Simulation summary

Crystal  Symmetry  System  Theory  Remark  Result
zinc-blende Si$_{0.5}$Ge$_{0.5}$  -  $\mathrm{Sb_{Si}}$–$\mathrm{H_{i}}$ complex, an ordered alloy, net spin 0 μB at charge +2 and 1 μB at charge +1, in a metastable form at charge +1  r2SCAN + one-dimensional multiphonon theory with HSE06 coupling  one charge is never the lowest (negative U); the pair isn't bound at some charges; from an extrapolated curve; other routes probably dominate; such values missed their lab check badly, and real capture can be far faster  electron trapping cross-section at 300 K, direct multiphonon mechanism, trap charge +2 before capture 1.4e-20 cm²
diamond cubic Si  Fd-3m  Ga on Si's site next to interstitial C, net spin 0 μB at charge +1 and 1 μB at charge 0, in a metastable form at charge +1  HISS + one-dimensional multiphonon theory with HSE06 coupling  one charge would lose its carrier to a band; such values missed their lab check badly, and real capture can be far faster  hole capture cross-section σ$_p$ at 300 K via direct multiphonon emission, defect charge q = 0 before capture 1.8e-17 cm²
baddeleyite (O$_2$Zr)  -  point defect $\mathrm{Os_{Zr}}$, net spin 1 μB at charge -3 and 0 μB at charge -4, in a metastable form at charge -3  HISS + one-dimensional multiphonon theory with HSE06 coupling  one charge is never the lowest (negative U); the repulsion is overstated; such values missed their lab check badly, and real capture can be far faster  electron trapping cross-section at 300 K, direct multiphonon mechanism, trap charge -3 before capture 5.1e-20 cm²
β-N$_4$Si$_3$  #176  point defect $\mathrm{Mn_{Si}}$, net spin 3 μB at charge 0 and 4 μB at charge -1  r2SCAN + one-dimensional multiphonon theory with HSE06 coupling  from an extrapolated curve; other routes probably dominate; such values missed their lab check badly, and real capture can be far faster  hole capture cross-section σ$_p$ at 300 K via direct multiphonon emission, defect charge q = -1 before capture 9.9e-15 cm²
α-quartz O$_2$Si  #154  point defect $\mathrm{Te_{O}}$, net spin 1 μB at charge +1 and 0 μB at charge 0  HSE06 + one-dimensional multiphonon theory  other routes probably dominate; such values missed their lab check badly, and real capture can be far faster  hole capture cross-section σ$_p$ at 300 K via direct multiphonon emission, defect charge q = 0 before capture 6e-23 cm²; hole capture cross-section σ$_p$ at 150 K via direct multiphonon emission, defect charge q = 0 before capture 2.6e-23 cm²; hole capture cross-section σ$_p$ at 450 K via direct multiphonon emission, defect charge q = 0 before capture 2.2e-22 cm²; direct multiphonon rate coefficient for hole capture at T = 300 K into the defect with initial charge q = 0 3.4e-16 cm³/s; activation energy of the hole capture cross section near 300 K for charge state 0 0.06 eV
alpha-Al2O3  R-3c  Ga on Al's site, net spin 1 μB at charge -1 and 0 μB at charge -2  r2SCAN + one-dimensional multiphonon theory with HSE06 coupling  one charge is never the lowest (negative U); such values missed their lab check badly, and real capture can be far faster  electron trapping cross-section at 300 K, direct multiphonon mechanism, trap charge -1 before capture 2.9e-17 cm²
4H-SiC  P63mc  interstitial Ir, net spin 0 μB at charge +3 and 1 μB at charge +2  r2SCAN + one-dimensional multiphonon theory with HSE06 coupling  one charge is never the lowest (negative U); the carrier changes its orbital on the way; from an extrapolated curve; other routes probably dominate; depends on where the coupling is taken; such values missed their lab check badly, and real capture can be far faster  electron trapping cross-section at 300 K, direct multiphonon mechanism, trap charge +3 before capture 2.5e-20 cm²
GaN  -  point defect $\mathrm{F_{N}}$, net spin 1 μB at charge +1 and 0 μB at charge 0  DD-r2SCAN + one-dimensional multiphonon theory with HSE06 coupling  one charge is never the lowest (negative U); near or past the s-wave limit, so it only shows fast capture; such values missed their lab check badly, and real capture can be far faster  electron trapping cross-section at 300 K, direct multiphonon mechanism, trap charge +1 before capture 5.4e-12 cm²